ZnNiAs2O7 (P21/c) | r²SCAN+U | net moment 0.00 μB per atom
ZrTaSi (No. 62) | r²SCAN | bulk modulus 171 GPa
Cu<sub>2</sub>Mn(AsO<sub>4</sub>)<sub>2</sub> (No. 2) | r²SCAN+U | volume 12.1 Å³ per atom
RbOs<sub>2</sub>O<sub>6</sub> β-pyrochlore | GGA-PBEsol | density 7.23 g/cm³ | energy above competing phases -17 meV/atom | states at Fermi level 0.29 per eV per atom
Zr<sub>3</sub>Ni<sub>4</sub>As<sub>4</sub> (No. 71) | r²SCAN | density 8.06 g/cm³ | energy above competing phases 68 meV/atom | cohesive energy 5.10 eV/atom | states at Fermi level 0.41 per eV per atom
Y2GaGe2 (Immm) | optB86b-vdW | density 6.12 g/cm³ | energy above competing phases 39 meV/atom | states at Fermi level 0.49 per eV per atom
Bi<sub>3</sub>SbTe<sub>2</sub> (No. 15), (1 1 1) surface | r²SCAN+rVV10 | surface energy 0.39 J/m²
Mg4CdTe5 (I-4), (130) surface | r²SCAN+rVV10 | surface energy 0.53 J/m²
CoPdSb<sub>2</sub> (No. 164), (10-10) surface | r²SCAN+rVV10 | work function 4.83 eV
Th<sub>3</sub>IrTe<sub>2</sub> (No. 12) | r²SCAN | shear modulus 34 GPa | Young's modulus 87 GPa
Mg<sub>2</sub>Al<sub>3</sub>CrS<sub>8</sub> (No. 166) | r²SCAN | net moment 0.00 μB per atom
Ba<sub>2</sub>Zn<sub>5</sub>Ge<sub>3</sub> (No. 72) | r²SCAN | volume 21.5 Å³ per atom
Ca<sub>2</sub>Pd<sub>2</sub>Ge (No. 43) | GGA-PBEsol | resistivity at 300 K of a square wire 8 nm wide 63.6 μΩ cm
Ca2MgCl6 (C2/m), temperature: 300 | Boltzmann equation in r²SCAN+U+rVV10 | mean lattice thermal conductivity at 300 K by the Boltzmann equation in r2SCAN+U 2.34 W/(m K) | lattice thermal conductivity in its worst direction at 300 K by the Boltzmann equation in r2SCAN+U 0.65 W/(m K) | ratio of the lattice thermal conductivity in r2SCAN+U with dispersion forces at 300 K in the best direction to that in the worst 5.2 | mean width of the phonons, as a share of their frequency, in r2SCAN+U with dispersion forces at 300 K 3.9 % | share of the lattice thermal conductivity that is tunnelling between modes at 300 K by the Boltzmann equation in r2SCAN+U 9.00 %
InGa<sub>3</sub>Te<sub>4</sub> (No. 186) | r²SCAN+rVV10 | volume 31.7 Å³ per atom
GaSiO3 (C2/c) | r²SCAN | energy of formation -2.46 eV per atom
ZnBe<sub>3</sub>Se<sub>4</sub> (No. 215) | strained cells' levels (r²SCAN, without spin-orbit coupling) | electrons' deformation potential 2.4 eV
Hg<sub>3</sub>SeS<sub>2</sub> (No. 43) | r²SCAN+rVV10 | energy of formation -0.21 eV per atom
RaHo<sub>2</sub>PdO<sub>5</sub> (No. 127) | HSE06 (remark: 4f levels left out) | calculated least direct gap 3.90 eV | calculated band gap with spin-orbit coupling 3.74 eV
Ag<sub>2</sub>BeSiTe<sub>4</sub> (No. 121), temperature: 900, bands: hse06, carriers: holes, doping: 19 | derived from AMSET without the carriers' screening of phonons (r²SCAN's bands fitted to HSE06's, with spin-orbit coupling), and from the phonons' Boltzmann equation (r²SCAN) | peak figure of merit with holes at 900 K for the lattice scaled from 300 K 1.18
EuYSi<sub>4</sub>N<sub>7</sub> (No. 186), (0001) surface | r²SCAN (remark: may be polar) | surface energy 1.63 J/m²
HfTeO<sub>5</sub> (No. 15), (0 0 1) surface | r²SCAN (remark: may be polar) | surface energy 1.46 J/m²
MnWO4 (P2/c) | HSE06 | calculated least direct gap 3.18 eV
sphalerite ZnTe | HSE06 | lattice thermal conductivity along a at 300 K by the Boltzmann equation in HSE06 17.35 W/(m K) | lattice thermal conductivity along b at 300 K by the Boltzmann equation in HSE06 17.35 W/(m K) | lattice thermal conductivity along c at 300 K by the Boltzmann equation in HSE06 17.35 W/(m K) | free path beyond which half of the heat is carried at 300 K by the Boltzmann equation in HSE06 351.8 nm | mean lattice thermal conductivity with one isotope of each element at 300 K by the Boltzmann equation in HSE06 18.01 W/(m K) | share of the heat-carrying phonons' scattering that is by four-phonon collisions at 300 K by the Boltzmann equation in HSE06 19.1 % [experiment: thermal conductivity 0.18 W/(cm K), or 18 W/(m K) (cubic, 300 K)]
Ti2SnSi3 (Pmmn) | GGA-PBEsol | resistivity at 300 K 29.5 μΩ cm
Sr8Cu3In4N5 (Immm) | r²SCAN | shear modulus 29 GPa | Young's modulus 74 GPa
Nd<sub>3</sub>PS<sub>3</sub> (No. 161), spin-restricted | r²SCAN | volume 23.0 Å³ per atom
Hf6CO (P-31c) | r²SCAN | plasma energy in r2SCAN 1.77 eV | resistivity at 300 K of a square wire 8 nm wide in r2SCAN 78.3 μΩ cm | phonon-limited resistivity at 77 K by Ziman's formula in r2SCAN 10.12 μΩ cm | Drude lifetime of the electrons at 300 K 25.6 fs | rise of the phonon-limited resistivity with temperature at 300 K in r2SCAN 0.371 % per K | ratio of the highest to the lowest resistivity by direction in r2SCAN 1.86
ScO (Pmmn) | r²SCAN with the coupling to phonons | Sommerfeld coefficient γ in r2SCAN, with any correction for spin-orbit coupling 1.19 mJ/(mol K²)
LuZnPO (No. 166) | perturbation theory (r²SCAN) | electronic permittivity, as AMSET was given it 7.8
iota-phase Ce<sub>7</sub>O<sub>12</sub> | r²SCAN+rVV10 | density 6.64 g/cm³ | energy above competing phases -21 meV/atom | cohesive energy 7.18 eV/atom | states at Fermi level 1.53 per eV per atom
AgGaTe<sub>2</sub> (No. 122) | HSE06 | complexity factor of the holes in HSE06 0.9 | hole mass in HSE06, in the lightest direction 0.24 mₑ | hole mass in HSE06, in the heaviest direction 0.50 mₑ | least vertical distance from the holes' band to the next, near its edge, in HSE06 0.12 eV | assured complexity factor of the holes in HSE06 0.9 | assured density-of-states mass of the holes in HSE06 0.34 mₑ